First-principles data

Crystal  Space group  Case  Functional  Remark  Result
amorphous mixed oxide of indium, gallium and zinc in the atomic proportions 10:1:1  -  In atom (bonded to 6 O at 2.08 to 2.37 Å), quenched structure 1, no defects  r2SCAN with semicore states  such values missed their lab check, which had only other elements; a learned potential made the glass  ¹¹⁵In C_Q -211 MHz
clean Ru(0001) surface  -  C atom (in C9H9O3Ru; bonded to 3 C and Ru) of the adsorbed product of the step Ru(dmbd)(CO)3 → C9H9O3Ru* + H* (Ru(dmbd)(CO)3 dissociates at a C-H bond of one of the diene's methyls; dmbd = 2,3-dimethylbutadiene), θ = 0.99 nm⁻²  PBEsol ΔSCF on r2SCAN+rVV10 geometries  its lab check passed, but had no case like this; the product may have lower forms  C 1s BE (vs. EF, one-point calibration to experiment) 285.44 eV
clean Si(100)-p(2×2) surface with asymmetric dimers  -  Pt atom (in C2H6Pt; bonded to 2 C, and to 2 Si of the surface) of reacted Pt(MeCp)Me3 (split into C8H13Pt (on Si) and CH3 (on Si)), θ = 0.85 nm⁻²  HSE06 ΔSCF on r2SCAN+rVV10 geometries  its lab check passed, but had no case like this; its calibration, in a metal, may not carry over; other products may be lower; less sure for a transition metal in a compound  Pt 4f7/2 XPS peak position on a binding-energy scale zeroed at the adsorbate-free surface's vacuum level and calibrated with one measured line 77.70 eV
fluorinated m-ZrO2(-111) with 18.0 F/nm²  -  reaction Zr(CH3)2* + 2 F* → Zr vacancy + ZrF2(CH3)2(g) at a top Zr atom (originally bonded to already come out onto the surface, 6.4 Å from its site, and has 6 F), with surface reconstruction, 1.33 nm² surface cell  r2SCAN+rVV10  not checked against measurements; includes a rearrangement of the surface; the surface has many rebuilt forms, and lower ones may exist; the surface is metastable, as it has a lower form  ΔE_des of the etch product 2.26 eV
electron-induced dipolar dissociation of gaseous Ta(OH)4 into Ta(OH)3⁺ and OH⁻  -  -  r2SCAN-D4//ωB97X-D3(BJ)  not checked against measurements  Eth (thermochemical, 0 K) 9.10 eV
gas-phase reaction CH3CH(CH3)NCHCH3 → CH3CHCH2 + CH3CHNH  -  -  transition-state theory on PBE0-D3(BJ) with Lindemann falloff  the same calculation in ωB97M-V missed its lab check on main-group rates  log10 k(T, p) in s⁻¹ for T = 300 °C, p = 100 Pa, bath gas N2 -10.8
monoclinic HfO2  -  O-site Br (Br_O), 3-fold Hf-coordinated O site, mean distance 2.08 Å, total magnetic moment 0 μB for q = +1 and 1 μB for q = 0  HISS  -  mass-weighted structural difference ΔQ = (Σ mi ΔR_i²)^½ between charge states +1 and 0 2.44 amu^½ Å; peak atomic displacement for the +1/0 charge-state pair 0.18 Å
initially bare Ge(100), with buckled dimers (p(2×2)), after adsorbing 1.6 Br per nm²  -  reaction Br(g) → Br(surface), 1.28 nm² cell  rev-vdW-DF2//r2SCAN+rVV10  r2SCAN+rVV10 missed its lab check on metals  ΔEr averaged over coverage from 0 to this value -3.02 eV
a-InGaZnO4 at a low density of 4.75 g/cm³  -  In atom (bonded to 5 O; 3.41 Å from the defect) at interstitial H (charge -1; as H on metal; nearest metals Ga at 1.6 Å, In at 2.6 Å, Zn at 2.7 Å, In at 3.4 Å and Ga at 3.6 Å)  HSE06 on r2SCAN geometries  such values missed their lab check, which had only other elements; a learned potential made the glass; usually not the lowest form at this charge  ¹¹⁵In C_Q 295 MHz
MoSi2  I4/mmm, no. 139  suspended (110)-oriented film, 0.91 nm in thickness,, 4-layer slab  r2SCAN  not checked against measurements  formation energy per atom relative to the parent bulk crystal at 0 K 0.421 eV/atom; effective surface energy γ_eff at 0 K (excess energy per nominal area) 2.28 J/m2
hydroxylated α-Al2O3(0001), with 15.3 bridging OH per nm²  -  reaction O-H* + HfBr4 → O-HfBr3* + HBr (first ligand exchange), 1.37 nm² cell  transition-state theory on ωB97M-V//r2SCAN+rVV10  r2SCAN+rVV10 missed its lab check on barriers; a lower path may exist  log₁₀ of the first-order rate constant for reaction from the adsorbed state, in s⁻¹, at 100 °C -7.7; log₁₀ of the first-order rate constant for reaction from the adsorbed state, in s⁻¹, at 200 °C -3.2; log₁₀ of the first-order rate constant for reaction from the adsorbed state, in s⁻¹, at 300 °C -0.3; log₁₀ of the first-order rate constant for reaction from the adsorbed state, in s⁻¹, at 400 °C 1.8
cyclo[CCHCHCHCH] adsorbed on Ni/Si-terminated NiSi(010) (axes b < a < c)  -  -  rev-vdW-DF2  this method missed its lab check  ΔEf [CH4(g)/H2(g) reference] 4.95 eV
aqueous-phase conversion of [NbO(OH)4(H2O)]⁻ to [NbOF(OH)3(H2O)]⁻ by HF with release of H2O  -  -  ωB97M-V/SMD//B3LYP-D4 with no outer waters  not checked against measurements, and ωB97M-V/SMD's mean absolute error on binding constants is 8.1 log units  logarithm of the equilibrium constant (log_10 K) at 25 °C 11.6; standard Gibbs free energy of reaction at 25 °C -65.9 kJ mol⁻¹
parallel bilayer of CdI2-type CaCl2 on InSe sliding from AbbA BcA to AbbA CaB stacking  -  stacking listed bottom to top, anions in uppercase, layers strained to a common in-plane lattice constant  LDA  not checked against measurements; the LDA lacks long-range dispersion  interlayer binding energy (in AbbA CaB stacking) 7.92 meV/Å²
non-crystalline In-Ga oxide of metal composition In:Ga = 2:1  -  O atom (bonded to 4 In; 3.23 Å from the defect) at interstitial H (charge -1; as a hydroxyl; nearest metals In at 2.5 Å, Ga at 2.5 Å, In at 2.6 Å, In at 2.6 Å and In at 2.9 Å)  r2SCAN  such values missed their lab check; a learned potential made the glass; it may ionize in a larger cell; metals trap two of the electrons, and in HSE06 such forms are almost never as stable as charge +1; includes a lasting rearrangement of the glass  C_Q (e²qQ/h) of ¹⁷O 3.73 MHz; quadrupolar asymmetry 0.08
layered hexagonal (held flat) GaN with Gd on 8.33% of the cation sites  -  clamped to the wurtzite phase's (0001) plane at -2% biaxial strain, one quasi-random Ga44Gd4N48 cell  LDA  not checked against measurements  a-axis lattice constant 3.145 Å; cell parameter c 5.596 Å